Compound	Space group	System	Method	Remark	Result
ZnInGaO4	R3m	vanadium (V, which isn't a vacancy) on Zn's site	r2SCAN with HSE06 band edges	an unsure finite-size correction; such peaks were too low in GaN; this method missed its lab check on levels	emission maximum assuming radiative hole capture by a center of charge +2 0.79 eV
polar orthorhombic (Pca21) Hf₀.₅Zr₀.₅O₂ with Ba on 6.25% of the cation sites and compensating vacancies on 3.12% of the O sites	-	biaxially strained (-2%) (001) film, one Hf₁₅Zr₁₅Ba₂O₆₂ special quasi-random supercell, monodomain state, direction 1 the long axis and direction 3 the polar axis, with P measured from fluorite	PBEsol	not checked against measurements	elastic modulus C44 84 GPa; elastic modulus C55 84 GPa; elastic modulus C66 115 GPa
the gas-phase dissociative electron attachment e⁻ + SiOCl → SiCl⁻ + O	-	-	r2SCAN-D4//ωB97X-D3(BJ)	not checked against measurements	thermodynamic threshold (T = 0 K) 4.46 eV
cubic Mo	Im-3m, No. 229	unsupported 0.89-nm-thick nanosheet with (110) faces, made, 4-layer slab	RPBE on rescaled r2SCAN geometries	-	g(EF), electronic density of states per atom at the Fermi level 0.951 states/(eV atom)
F_1 on Ir(111)	-	-	r2SCAN+rVV10	-	distance to the closest Ir atom at the energetically most favorable site 1.95 Å; height h at the preferred adsorption site, above the top atom of the clean surface 2.00 Å; Bader charge in the most favourable adsorption site -0.60 e; unsigned Hirshfeld spin moment of the adatom in its ground-state adsorption site 0.00 μ_B
the aqueous oxidation of the Si-P bond of SiH2(OH)-PH2 (a cluster model of phosphorus-doped silicon) by HO2⁻	-	3 further explicit waters, etchant at 1 mol/L, multistep oxidation	DLPNO-CCSD(T)/CBS//B3LYP-D4 plus ωB97M-V/SMD solvation	this method missed its lab check	activation free energy at 25 °C (largest rise from the reactants or any earlier minimum) 40.1 kJ/mol; log₁₀(k_TST/s⁻¹) per bond (25 °C, [etchant] = 1 M) 5.8
methylated a-SiO₂ slab modeling SiOCH, bearing 2.8 Si-CH₃ groups and 1.4 OH groups per nm²	-	reaction O-H* + RuCp2 → O-Ru(C5H5)* + CpH (RuCp2 = bis(cyclopentadienyl)ruthenium) at a full inhibitor layer of butylphosphonic acid (bound by BuPO3H2 + OH* → PC4H10O3* + H2O; 0.7 per nm²), cell footprint 1.45 nm², gas pressure set to 10 Pa	transition-state theory on rev-vdW-DF2//r2SCAN+rVV10	not checked against measurements; one patch of a glass that a learned potential made; the slab may have a lower form; with estimated vibrations	log10 of the net turnover frequency in s⁻¹ at 150 °C, neglecting competing reactions -25.6; log10 of the net turnover frequency in s⁻¹ at 250 °C, neglecting competing reactions -19.8; log10 of the net turnover frequency in s⁻¹ at 350 °C, neglecting competing reactions -15.9
N(CH₃)₂ loss from AlH(N(CH₃)₂)* to give AlH* + N(CH₃)₂* on Al₃Ti(110) (Al-terminated)	-	-	harmonic transition-state theory on rev-vdW-DF2	this method missed its lab check on barriers	log10 of the forward rate constant in s⁻¹ at 200 °C 4.8; log10 of the forward rate constant in s⁻¹ at 300 °C 6.3; log10 of the forward rate constant in s⁻¹ at 400 °C 7.4; log10 of the reverse rate constant in s⁻¹ at 300 °C, per site at unit coverages 8.4
diffusion of the Si self-interstitial along the (101) twin boundary in C54 TiSi2	-	with a the shortest axis and c the longest	r2SCAN	not checked against measurements	migration energy barrier in the [010] direction 0.42 eV
polar orthorhombic (Pca21) Hf₀.₅Zr₀.₅O₂ with Sc on 12.5% of the cation sites and Ta on 12.5% of the cation sites	-	0 GPa, Hf₁₂Zr₁₂Sc₄Ta₄O₆₄ quasirandom supercell, single configuration	HSE06	not checked against measurements	bulk modulus (Voigt–Reuss–Hill average) 198 GPa; G_VRH 110 GPa
the product complex of the gas-phase reaction Ru(C6H6)(chd) + Si(O)(OSiH3)3 → Ru(cyclo[CH2CHCHCHCHCH])(C6H6) + Si(OH)(OSiH3)3	-	doublet; second reactant: a molecular model of a non-bridging oxygen, which is an Si-O radical; surface modeled: silica; chd: 1,3-cyclohexadiene	ωB97X-D3(BJ)	-	C–H separation for the bond that undergoes scission in the reaction 2.88 Å; Mayer bond order (MBO) of the C–H bond cleaved during the reaction 0.00; O–H distance (bond formed in the reaction) 0.97 Å; O-H MBO (bond formed on reaction) 0.84
wurtzite GaN	P6₃mc, No. 186	As_N–B_Ga complex, global-minimum configuration found for each charge state	r2SCAN	not checked against measurements	lowest eigenvalue of the elastic dipole tensor in charge state 0 (positive for lattice expansion) 3.1 eV; second-largest principal component of the elastic dipole tensor for charge state 0 (positive if the defect expands the lattice) 4.2 eV; P1 in the 0 charge state (elastic dipole principal values ordered P1 ≥ P2 ≥ P3, positive for dilatation of the crystal) 9.7 eV
MoBr₄ adsorbate on a Mo/Si-terminated (110) slab of tetragonal MoSi₂	-	-	detailed balance with unit sticking on RPBE//rev-vdW-DF2	the same calculation in rev-vdW-DF2 missed its lab check on binding energies	log10 of the desorption rate constant in s⁻¹ at 200 °C -16.3; log10 of the desorption rate constant in s⁻¹ at 300 °C -10.3; log10 of the desorption rate constant in s⁻¹ at 400 °C -6.0
(0001) face of ruthenium with 25% of its hcp hollows filled by oxygen in a 2×2 superstructure	-	surface Ru atom (bonded to O and 9 Ru, and to P of the adsorbate; 1.0 Å below the adsorbate-free surface's top heavy atom; one of 2 alike) beside reacted PH3 (split into PH2 (on Ru) and H (on Ru)), adsorbate coverage of 0.99 per nm²	r2SCAN on r2SCAN+rVV10 geometries	other products may be lower	Ru Bader charge (ground state) 0.18 e; QTAIM charge of Ru in the presence of the core hole, including the hole's charge -0.13 e
hydroxylated m-ZrO₂(-111) surface (4.5 bridging OH/nm²)	-	reaction Ru(tmm)(CO)3 → Ru(tmm)(CO)2* + CO (Ru(tmm)(CO)3 = tricarbonyl(trimethylenemethane)ruthenium) at a full inhibitor layer of 3-hexyne (bound by hexyne + H* → C6H11*; 3.0 per nm²), cell footprint 1.33 nm², gas pressure set to 10 Pa	transition-state theory on HSE06-D3(BJ)//r2SCAN+rVV10	not checked against measurements; from a constrained structure, not a true saddle; the final products' energy is unknown; with estimated vibrations	log10 of the net turnover frequency in s⁻¹ at 150 °C, neglecting competing reactions -48.5; log10 of the net turnover frequency in s⁻¹ at 250 °C, neglecting competing reactions -39.4; log10 of the net turnover frequency in s⁻¹ at 350 °C, neglecting competing reactions -33.2
clean α-Al₂O₃(0001) surface	-	ordered monolayer of the thiol C12H10S (R-SH → RS* + H*, R = biphenyl-4-yl, H* on a surface anion), 1-molecule cell, 2.56 molecules/nm²	r2SCAN+rVV10 on rev-vdW-DF2 geometries	not checked against measurements	grafting energy per molecule from the vapour onto the ungrafted surface (favourable when negative) -2.01 eV
anatase TiO2 with 6 Ge for Ti in 8 formula units	-	one quasi-random cell, stress-free, space group C2/m	r2SCAN+rVV10	not checked against measurements	ECN of Ge 6; maximum germanium offset with respect to its site in the ideal structure 0.04 Å; maximum oxygen offset with respect to its site in the ideal structure 0.07 Å
Si-I	-	N_Si, global-minimum configuration found for each charge state	DD-r2SCAN	-	lowest eigenvalue of the elastic dipole tensor in charge state 0 (positive for lattice expansion) -17.2 eV; second-largest principal component of the elastic dipole tensor for charge state 0 (positive if the defect expands the lattice) -17.2 eV; P1 in the 0 charge state (elastic dipole principal values ordered P1 ≥ P2 ≥ P3, positive for dilatation of the crystal) -0.1 eV
bare RuAl(110) surface	-	surface Ru atom (bonded to 6 Al and 4 Ru, and to F of the adsorbate; level with the adsorbate-free surface's top heavy atom) beside reacted HF (split into F (on Al and Ru) and H (on Ru)), adsorbate coverage of 1.00 per nm²	r2SCAN+rVV10	other products may be lower	minimum Ru–Al bond length 2.50 Å; longest Ru–Al bond 2.72 Å; lower end of the Ru–Ru bond-length range 2.85 Å; maximum Ru–Ru bond length 3.04 Å; substrate–adsorbate bond distance d(Ru–F) 2.42 Å
Si–Si bond scission by OH⁻ in water for the silicon model cluster SiH(SiH₃)(OH)–SiH₃	-	plus 3 explicit H2O, etchant conc. 1 M, proceeding associatively	ωB97M-V/SMD//B3LYP-D4	this method missed its lab check; the change with temperature is unreliable	activation free energy at 80 °C (largest rise from the reactants or any earlier minimum) 51.0 kJ/mol; log₁₀(k_TST/s⁻¹) per bond (80 °C, [etchant] = 1 M) 5.3
reduction [Sn(OH)₅(H₂O)]⁻ + 2 H⁺ + 2 e⁻ → [Sn(OH)₃]⁻ + 3 H₂O in aqueous solution	-	-	ωB97M-V/C-PCM//B3LYP-D4 with no outer waters	the same calculation in ωB97M-V/SMD missed its lab check	standard reduction potential E° versus the standard hydrogen electrode 0.24 V
CH3CH(CH3)NCH(O)CHNCH(CH3)CH3 adsorbed on Ni(111)	-	-	r2SCAN+rVV10//rev-vdW-DF2	the same calculation in rev-vdW-DF2 missed its lab check	formation energy ΔEf with respect to gaseous CH₄, NH₃, H₂O and H₂ 7.05 eV
orthorhombic RhSi	Pnma, No. 62	(001)-oriented surface, outer planes as cut: Si/Rh/Rh/Si at depths of 0.0/0.9/1.5/2.5 Å, axes: 5.6 × 3.1 × 6.4 Å	optB88-vdW//rev-vdW-DF2	not checked against measurements	surface energy σ 2.15 J m-2
gaseous SnH2(NHMe)	-	name: dihydrido(methylamido)tin	ωB97M-V//ωB97X-D3(BJ)	not checked against measurements	adiabatic electron affinity (EA_a) 1.83 eV
single gas-phase pair of neutral Pd and Hf atoms	-	energies in the center-of-mass system, collision at zero impact parameter, lowest state found	scalar-relativistic Hartree-Fock	not checked against measurements	distance of closest approach at 300 eV 0.944 Å; distance of closest approach at 1000 eV 0.717 Å; distance of closest approach at 3000 eV 0.529 Å
substrate-free ultrathin film of anatase-type TiO₂ (parent space group I41/amd, (112) orientation, 4 cation layers)	-	clean slab	r2SCAN+rVV10	not checked against measurements	⟨M–O⟩ bond length of 2-coordinated surface O atoms 1.84 Å; average Bader charge of surface O_2c -1.08 e; ⟨M–O⟩ bond length of 3-coordinated surface O atoms 1.95 Å; average Bader charge of surface O_3c -1.15 e
the aqueous cleavage of the Si-C bond of Si(OH)3-CH2CH2SiH3 (a cluster model of SiC or SiCO) by HF2⁻	-	3 further explicit waters, etchant at 1 mol/L, an alternative to the lowest path found, dissociative path	ωB97M-V/C-PCM//B3LYP-D4	this method missed its lab check; the vibrations don't confirm a saddle	activation free energy at 25 °C (largest rise from the reactants or any earlier minimum) 197.2 kJ/mol
CH₂CHC(ads) on Al₃Ta(110) with Al termination	-	-	rev-vdW-DF2	this method missed its lab check	formation energy w.r.t. CH₄(g) + H₂(g) 3.52 eV
CH₂NCH₂(ad) → CH₂NCH(ad) + H(ad) on β-Mo₂N(001) (Mo/N-terminated)	-	-	rev-vdW-DF2	this method missed its lab check; the program warned about an electronic state	activation barrier relative to the adsorbed reactant 0.45 eV
Si₄O₅N₂ (amorphous)	-	one He atom, in the ring of 6 Si, 1 N and 5 O forming one cell's limiting constriction, whose centre lies 2.13 Å from the nearest atom of the undistorted network, shortest contact 2.27 Å for He···O	r2SCAN on r2SCAN+rVV10 geometries	not checked against measurements; a learned potential made the glass	overall permeation barrier along the optimal minimum-energy path (MEP) through the glass, referenced to the isolated gas species 0.42 eV; migration barrier from the lowest-energy site to the highest saddle point on the most favorable path through the glass 0.42 eV
sphalerite-type GaN with Zn and Hf occupying 16.7% and 16.7% of the cation sublattice, respectively	-	0 GPa, Ga₃₂Zn₈Hf₈N₄₈ quasirandom supercell, single configuration	r2SCAN+rVV10	-	average QTAIM atomic charge of Ga 1.64 e; average QTAIM atomic charge of Hf 2.31 e; average QTAIM atomic charge of Zn 1.09 e; average QTAIM atomic charge of N -1.66 e
H-covered 3C-SiC(001)-2×1	-	reaction H* → H(g) (desorption of a radical) at a surface Si atom, 1.52 nm² simulation cell	r2SCAN+rVV10	-	length of the Si-H bond before it breaks 1.49 Å